Computed values

We ran OFR2 on Ti2TaSi5Ge (P1) (remark: doubtful: it includes the strain energy of another functional's geometry) and found that its ΔH_mix relative to Ti₂TaGe₆ (C222) and Ti₂TaSi₆ (C222) is 9.089 meV atom⁻¹.